Simulation summary

r²SCAN+rVV10//rev-vdW-DF2 run on dissociation of adsorbed Rh(cyclo[C(CHCH3)CHCHCHCH]) into Rh* and cyclo[C(CHCH3)CHCHCHCH]* on Rh(111) (remark: the same calculation in rev-vdW-DF2 missed its lab check; the slab's lower magnetic state isn't used) finished: activation energy from the adsorbed reactant = 0.34 eV